Calculations on the reaction Si-H + HBr → Si-Br + H2 of one molecule with one Si-H bond in a-Si:H (10% H, H₁₂Si₁₀₈ cell) (at one 1.5 Å bond picked as typical, with the attacked Si bonded to 2 H and 2 Si, and the leaving H to 1 Si, in the product) with r2SCAN+rVV10 (remark: a learned potential made the glass; the molecule splits at another bond first) yield a Si–Br_mol distance at the attacked Si of 2.22 Å.